Simulation summary

We ran r2SCAN molecular dynamics on one impact of a neutral 25 eV Ar atom on α-quartz (SiO2) (0001) with 9.7 geminal silanols per nm² and 2.8 per nm² of added HF (incident along the normal, on a line that passes 1.49 Å from H 2.4 Å above the top and 1.65 Å from O 1.6 Å above the top, slab at 0 K, depths below the host's highest atom, negative above it) (remark: the total energy wasn't well conserved; one trajectory, not a mean) and found that its kinetic energy of the slab (at 1.2 fs) is 0.00 eV, its kinetic energy of the slab (at 7.1 fs) is 0.00 eV, its kinetic energy of the slab (at 13 fs) is 0.01 eV, its kinetic energy of the slab (at 18.9 fs) is 0.23 eV, its kinetic energy of the slab (at 25 fs) is 1.48 eV and its kinetic energy of the slab (at 31.5 fs) is 3.24 eV.
We ran r2SCAN molecular dynamics on one impact of a neutral 25 eV Ar atom on clean Cu(110) (perpendicular impact on a slab at 0 K, lateral offsets of 1.25 Å from an uppermost Cu and 1.01 Å from Cu lying 1.1 Å below the top, depth positive below the highest host atom) (remark: one trajectory, not a mean) and found that its kinetic energy of the slab (at 174.7 fs) is 6.41 eV.
When one impact of a neutral 25 eV Ar atom on hydroxylated monoclinic HfO2(-111) with 2.3 terminal OH and 2.3 bridging OH per nm², after 4.6 exchanges per nm² of OH for Cl (incidence ⊥ surface, Cl 0.71 Å off the incident axis at height 1.5 Å, Hf 0.86 Å off it at depth 0.8 Å, slab T = 0 K, depth from the top host atom (+ below, − above)) is calculated with r2SCAN molecular dynamics (remark: one trajectory, not a mean), the kinetic energy of the slab (at 38.7 fs) is 7.31 eV, the kinetic energy of the slab (at 50.7 fs) is 10.09 eV, the kinetic energy of the slab (at 78.4 fs) is 11.35 eV, the kinetic energy of the slab (at 107.6 fs) is 8.88 eV, the kinetic energy of the slab (at 151.7 fs) is 8.70 eV and the kinetic energy of the slab (at 179.3 fs) is 9.18 eV.
We ran r2SCAN molecular dynamics on one impact of a neutral 25 eV Ar atom on H-passivated Si(100) (2×1), one H per dimer atom, after 3.4 per nm² of H-to-F exchange (normal incidence, impact parameter 1.44 Å to F (1.5 Å above the top) and 1.75 Å to Si (at the top), slab at 0 K, depths below the host's highest atom, negative above it) (remark: one trajectory, not a mean) and found that its kinetic energy of the slab (at 39 fs) is 4.19 eV, its kinetic energy of the slab (at 46.4 fs) is 4.50 eV, its kinetic energy of the slab (at 79.4 fs) is 6.50 eV, its kinetic energy of the slab (at 143.9 fs) is 6.10 eV, its kinetic energy of the slab (at 190.4 fs) is 7.68 eV and its kinetic energy of the slab (at 244.4 fs) is 6.88 eV.
We ran r2SCAN molecular dynamics on one impact of a neutral 50 eV Ar atom on bare Mo(110) (incident along the normal, aimed at a point 0.1 Å from the middle of the widest gap between the top atoms, on a line that passes 1.56 Å from Mo at the top and 1.72 Å from Mo at the top, slab at 0 K, depths below the host's highest atom, negative above it) (remark: one trajectory, not a mean) and found that its kinetic energy of the slab (at 209 fs) is 14.45 eV, its kinetic energy of the slab (at 249.9 fs) is 12.46 eV and its kinetic energy of the slab (at 549.7 fs) is 9.67 eV.
When one impact of a neutral 15 eV Ar atom on GaN(0001) with an Cl to top-Ga ratio of 3:4 (incidence along the normal, b = 1.78 Å to Cl at height 1.8 Å above the top and b = 1.85 Å to Cl at height 1.8 Å above the top, aimed 0.1 Å from the highest Ga atom, slab at 0 K, depths referenced to the host's highest atom, positive below, negative above) is calculated with r2SCAN molecular dynamics (remark: one trajectory, not a mean), the kinetic energy of the slab (at 46.9 fs) is 4.27 eV, the kinetic energy of the slab (at 63.7 fs) is 6.79 eV, the kinetic energy of the slab (at 142.3 fs) is 5.09 eV, the kinetic energy of the slab (at 206.8 fs) is 5.90 eV, the kinetic energy of the slab (at 293.8 fs) is 4.15 eV and the kinetic energy of the slab (at 344.4 fs) is 5.63 eV.